* monoclinic Na3(BF4)F2 (C2/m): r2SCAN meta-GGA computed Eg (direct) 6.96 eV